PET-MAD-S 1.6 (machine-learned potential) gives a neutral Se vacancy (next to 2 Ag and 2 Sn) in Ag2SnSe3 (Cm) (36-atom cell, from the pure elements) an E<sub>form</sub> of 1.58 eV. HLE17 gives Re substituting for Ti in 1T-TiSe2 (P-3m1) (11.1% Re) (remark: doubtful) a net spin magnetisation per cell of 2.692 μ_B and a max. atomic spin moment m<sub>s</sub> of 2.064 μ_B. DFT-HSE06 gives Cd<sub>2</sub>Hg<sub>2</sub>STe<sub>3</sub>(010) (Cm) (11.2 Å film) a computed lowest direct bandgap of 1.404 eV. PET-OMat-S (machine-learned potential) predicts that silicon substituting for arsenic (SiAs) (site 3 of 4) in In<sub>3</sub>Ga<sub>3</sub>P<sub>2</sub>As<sub>4</sub> (P1) (1 in 8) has a substitution energy E<sub>sub</sub> of 1.29 eV. DFT-PBEsol predicts that Fe<sub>2</sub>MnGeN(100) (I4/mcm) (7.7 Å film) (remark: not the ground state; doubtful) has an electron work function of 4.16 eV. LAK predicts that As substituting for S (next to 4 Mg) in Mg3Cd3S2Se4 (P3m1) (1 in 8) has a net spin magnetisation per cell of 1 μ_B and a max. atomic spin moment m<sub>s</sub> of 0.321 μ_B. DFT-r2SCAN gives Cd<sub>3</sub>O<sub>2</sub>Cl<sub>2</sub>(001) (P2<sub>1</sub>/c) (6.0 Å film) an average nearest-neighbour interatomic distance of 2.232 Å, an extent of the slab's atomic coordinates along the surface normal of 5.657 Å and a minimum nearest-neighbour distance of 2.056 Å. r²SCAN+D3(BJ)-ATM gives MgCd<sub>7</sub>Se<sub>4</sub>Te<sub>4</sub> (Cm) (close pair) (remark: doubtful: it includes the strain energy of another functional's geometry) an E(pair) − E(isolated defects) of -0.229 eV. DFT-PBEsol predicts that a neutral Nb vacancy (site 2 of 2) in Nb4InSiC2 (P-6m2) (32-atom cell) has a DOS within ~0.4 eV of E<sub>F</sub> of 0.470 states/eV per atom. DFT-r2SCAN gives Fe substituting for Si in alpha-quartz SiO2 (P3221) (1 in 9) a lattice parameter a of 4.930 Å, a c lattice constant of 5.490 Å, a doped-site bond distance d<sub>avg</sub>, averaged over the 4 nearest neighbours of 1.760 Å and a change in cell volume per atom of 2.551 %. MACE-MPA-0 (machine-learned potential) predicts that Ti<sub>5</sub>O<sub>2</sub> (C2/c) has a wavenumber of the lowest-lying optical phonon at the Brillouin zone centre (negative if imaginary) of 85.87 cm⁻¹. vdW-DF-cx predicts that tungsten substituting for scandium (WSc) (8-fold site) in Sc<sub>3</sub>Zn<sub>2</sub>In (P4/mmm) (1 in 12) has a DOS within ~0.4 eV of E<sub>F</sub> of 0.692 states/eV per atom. DFT-r2SCAN gives a neutral Li vacancy (site 2 of 2) in Li2CuAs (P-3m1) (32-atom cell, from the pure elements) an E<sub>form</sub> of 0.81 eV. DFT-PBEsol predicts that the (11-20) surface of Co2Pd2Ni3 (R3m) (3.9 Å film) has a γ<sub>surf</sub> of 2.29 J/m^2. DFT-PBEsol gives LaCoZn (P-62m) a single-crystal elastic constant C33 of 128.9 GPa, a single-crystal elastic constant C44 of 45.55 GPa, a Poisson's ratio (Hill) of 0.340, a longitudinal wave speed c<sub>L</sub> in a polycrystal of 3.937 km s⁻¹, a transverse sound velocity v<sub>t</sub> of the polycrystalline aggregate of 1.936 km s⁻¹ and a θ<sub>D</sub> from elastic constants of 245.4 K. DFT-r2SCAN gives IrCoAl<sub>2</sub>(110) (P4/mmm) (10.3 Å film) a DOS within ~0.2 eV of E<sub>F</sub> of 0.364 states/eV per atom, an electron spin polarization in an energy window around E<sub>F</sub> of -26.13 % and a max. atomic spin moment m<sub>s</sub> of 1.181 μ_B.